Calculations on Ni₂HgS₃ (P3̄m1) with DFT (r2SCAN) yield a real part of the dielectric function at 633 nm of 4.6 and an absorptive part ε2 of the complex permittivity for 633 nm light of 18.

With hybrid DFT (HSE06), we obtain for HgTlNa₂F₈ (P1̄) a highest Hg on-site moment magnitude within atom-centered spheres of 0.35 μB and a highest F on-site moment magnitude within atom-centered spheres of 0.17 μB.

With DFT (r2SCAN), we obtain for Na2Sr3PbO6 (C2/m) a formation energy from the elements of -2.18 eV/atom.

With r2SCAN+rVV10, we obtain for C₁₆H₁₄O₁₀ (P1̄) an energy spacing of the two uppermost valence bands of 0.31 eV.

With r2SCAN+rVV10, we obtain for GaYK₂I₆ (R3) an occupation n_3p per K atom of 6.0, an occupied K 3p band centre relative to the VBM of -13.31 eV, an occupation n_4d per Y atom of 1.8, an occupation n_4s per Ga atom of 1.9, an occupied Ga 4s band centre relative to the VBM of -3.26 eV and an occupation n_4p per Ga atom of 1.1.

Calculations on Ni₃Mn (Pmmm) with DFT (r2SCAN) yield an Im ε_inter at ħω = 0.5 eV of 23, an Im ε_inter at ħω = 0.75 eV of 27, an Im ε_inter at ħω = 1 eV of 33, an Im ε_inter at ħω = 1.25 eV of 31, an Im ε_inter at ħω = 1.5 eV of 27 and an Im ε_inter at ħω = 2 eV of 23.

Calculations on Pu₂LiK₃S₆ (C2/m) with r2SCAN+rVV10 yield a theoretical minimum direct band gap of 0.62 eV and a theoretical band gap in the presence of spin-orbit coupling of 0.49 eV.

Calculations on Mn₃Dy₂Si₅ (P4/mnc) with DFT (r2SCAN) yield an occupation n_5d per Dy atom of 2.5, a band center ε_5d − EF of occupied Dy states of -3.13 eV, an occupation n_3d per Mn atom of 5.9, a band center ε_3d − EF of occupied Mn states of -2.39 eV, an occupation n_3p per Si atom of 2.9 and a band center ε_3p − EF of occupied Si states of -3.96 eV.